DFT results

## VFeRuAl (F4̄3m, No. 216)
r²SCAN results
1D u_rms(V) at 0 K: 0.038 angstrom
1D u_rms(Fe) at 0 K: 0.037 angstrom
1D u_rms(Ru) at 0 K: 0.030 angstrom
1D u_rms(Al) at 0 K: 0.044 angstrom

## SrYAuSe₃ (P2₁/m, No. 11)
HSE06+SOC results
intrinsic electrical conductivity in the most conductive direction divided by the relaxation time at 600 K: 0.0015 ×10¹⁸ per Ω m s
intrinsic electrical conductivity in the most conductive direction divided by the relaxation time at 900 K: 0.048 ×10¹⁸ per Ω m s
undoped electrical conductivity over relaxation time along the second principal axis at 600 K: 0.00097 ×10¹⁸ per Ω m s
undoped electrical conductivity over relaxation time along the second principal axis at 900 K: 0.033 ×10¹⁸ per Ω m s
smallest principal value of intrinsic σ/τ at 600 K: 6.2e-05 ×10¹⁸ per Ω m s
smallest principal value of intrinsic σ/τ at 900 K: 0.0015 ×10¹⁸ per Ω m s